Calculated properties

| compound | case | method | result |
|---|---|---|---|
| Cu substituting for one Si atom at a depth of 1.5 Å in Si-terminated IrSi(011) | unit cell with b < a < c | rev-vdW-DF2 | height of Cu relative to the top atomic plane of the clean surface -1.63 Å; off-site relaxation distance of copper 0.17 Å; closest copper–silicon contact distance 2.47 Å; closest copper–iridium contact distance 2.54 Å; partial charge on Cu from Bader analysis 0.15 e; maximum host-atom displacement Δr$_{max}$ 0.23 Å |
| substitutional Cu at the Zr site 4.3 Å below the Si-terminated ZrSi$_2$(021) surface | axes c < a < b, Cu relaxes off the site | rev-vdW-DF2 | height of Cu relative to the top atomic plane of the clean surface -4.19 Å; off-site relaxation distance of copper 0.80 Å; closest copper–silicon contact distance 2.35 Å; partial charge on Cu from Bader analysis -0.12 e; maximum host-atom displacement Δr$_{max}$ 0.22 Å |
| Cu in place of one Al atom in the top plane of the Al/Ir-terminated IrAl(110) surface | - | rev-vdW-DF2 | height of Cu relative to the top atomic plane of the clean surface 0.02 Å; off-site relaxation distance of copper 0.02 Å; closest copper–iridium contact distance 2.64 Å; closest copper–aluminum contact distance 2.97 Å; partial charge on Cu from Bader analysis 0.18 e; maximum host-atom displacement Δr$_{max}$ 0.06 Å |
| stepped Mo(321) with one Mo atom at a depth of 2.3 Å replaced by Cu | - | rev-vdW-DF2 | height of Cu relative to the top atomic plane of the clean surface -2.40 Å; off-site relaxation distance of copper 0.07 Å; closest copper–molybdenum contact distance 2.70 Å; partial charge on Cu from Bader analysis -0.27 e; maximum host-atom displacement Δr$_{max}$ 0.16 Å |